Simulation summary

When the transition state in the aqueous cleavage of the In-O bond of In(OH)2(H2O)-OSi(OH)3 (a cluster model of a silicate of In) by water (3 further explicit waters, in pure water, hydrolysis; at this point: In-O breaks) is calculated with B3LYP-D4/C-PCM, the indium–oxygen separation along the bond to the leaving group is 2.914 Å and the unsigned wavenumber of the imaginary mode is 73 cm^-1.
When gaseous In(OMe)⁺ (doublet, cation of: methoxoindium) is calculated with ωB97X-D3(BJ), the d(In–O) is 2.506 Å.
When the first transition state in the aqueous cleavage of the In-O bond of InF2(H2O)-OIn(OH)2(H2O) (a cluster model of In2O3) by HCl (3 further explicit waters, etchant at 1 mol/L, its parts already together, a path on which the metal first binds the new group; at this point: In-Cl forms) is calculated with B3LYP-D4/C-PCM, the indium–oxygen separation along the bond to the leaving group is 2.110 Å, the unsigned wavenumber of the imaginary mode is 63 cm^-1, the In···Cl distance for the bond being formed is 3.331 Å and the ∠(forming bond, bond to LG) is 64 °.
When the first transition state in the aqueous cleavage of the In-O bond of In(OH)2(H2O)-OGa(OH)2(H2O) (a cluster model of an oxide of In, Ga, Zn or Sn, such as IGZO or ITO) by HCl (3 further explicit waters, etchant at 1 mol/L, its parts already together, a path on which the metal first binds the new group; at this point: In-Cl forms) is calculated with B3LYP-D4/C-PCM, the indium–oxygen separation along the bond to the leaving group is 2.158 Å, the unsigned wavenumber of the imaginary mode is 63 cm^-1, the In···Cl distance for the bond being formed is 3.291 Å and the ∠(forming bond, bond to LG) is 142 °.
When the third intermediate in the aqueous cleavage of the In-O bond of [In(OH)3-OSi(OH)3]⁻ (a cluster model of a silicate of In) by HF2⁻ (3 further explicit waters, etchant at 1 mol/L, a path on which the metal first binds the new group; at this point: with the bond whole and a new group other than water on the metal) is calculated with B3LYP-D4/C-PCM (remark: continuum solvation is poor at so high a charge), the indium–oxygen separation along the bond to the leaving group is 2.474 Å.
When the first transition state in the aqueous cleavage of the In-O bond of In(OH)F(H2O)-OIn(OH)2(H2O) (a cluster model of In2O3) by HCl (3 further explicit waters, etchant at 1 mol/L, its parts already together, a path on which the metal first binds the new group; at this point: In-Cl forms) is calculated with B3LYP-D4/C-PCM, the indium–oxygen separation along the bond to the leaving group is 2.106 Å, the unsigned wavenumber of the imaginary mode is 51 cm^-1, the In···Cl distance for the bond being formed is 3.437 Å and the ∠(forming bond, bond to LG) is 63 °.
We ran PBE0-D3(BJ) on gaseous In(OMe) and found that its In-O bond distance, center to ligand is 2.004 Å, its partial charge on the central In from IAO population analysis is 0.51 e and its central-atom In charge from Bader charge analysis is 0.71 e.
When the second transition state in the aqueous cleavage of the In-O bond of InF2(H2O)-OIn(OH)2(H2O) (a cluster model of In2O3) by HF (3 further explicit waters, etchant at 1 mol/L, a path on which the metal first binds the new group; at this point: In-O breaks and H transfer) is calculated with B3LYP-D4/C-PCM, the indium–oxygen separation along the bond to the leaving group is 3.021 Å and the unsigned wavenumber of the imaginary mode is 99 cm^-1.
We ran B3LYP-D4/C-PCM on the first transition state in the aqueous cleavage of the In-O bond of In(OH)2(H2O)-OGa(OH)2(H2O) (a cluster model of an oxide of In, Ga, Zn or Sn, such as IGZO or ITO) by F⁻ (3 further explicit waters, etchant at 1 mol/L, a path on which the metal first binds the new group; at this point: In-F forms) and found that its indium–oxygen separation along the bond to the leaving group is 2.172 Å, its unsigned wavenumber of the imaginary mode is 83 cm^-1, its In···F distance for the bond being formed is 2.992 Å and its ∠(forming bond, bond to LG) is 57 °.
When the second intermediate in the aqueous cleavage of the In-O bond of [In(OH)3-OSi(OH)3]⁻ (a cluster model of a silicate of In) by H3PO4 (3 further explicit waters, etchant at 1 mol/L, a path on which the metal first binds the new group; at this point: with the bond whole and a new group other than water on the metal) is calculated with B3LYP-D4/C-PCM, the indium–oxygen separation along the bond to the leaving group is 2.328 Å.
We ran B3LYP-D4/C-PCM on the intermediate in the aqueous cleavage of the In-O bond of In(OH)2(H2O)-OZn(OH)(H2O)2 (a cluster model of an oxide of In, Ga, Zn or Sn, such as IGZO or ITO) by F⁻ (3 further explicit waters, etchant at 1 mol/L, a path on which the metal first binds the new group; at this point: with the bond whole and a new group other than water on the metal) and found that its indium–oxygen separation along the bond to the leaving group is 2.147 Å, its indium–fluorine distance in the new bond is 2.201 Å and its angle between the newly formed bond and the leaving-group bond is 82 °.
We ran B3LYP-D4/C-PCM on the first intermediate in the aqueous cleavage of the In-O bond of In(OH)2(H2O)-OIn(OH)2(H2O) (a cluster model of In2O3) by HO2⁻ (keeping its O-O bond) (3 further explicit waters, etchant at 1 mol/L, a path on which the metal first binds the new group; at this point: with the bond whole and a new group other than water on the metal) and found that its indium–oxygen separation along the bond to the leaving group is 2.151 Å.